Computed values

tetragonal SrCa4Au5 (P4/mmm) | r2SCAN | G-modulus 21.3 GPa | E-modulus 56.4 GPa | negative ratio of transverse to axial strain 0.32 | ρ_calc 8.46 g/cm3 | bulk modulus 53.2 GPa | universal anisotropy index A^U 0.04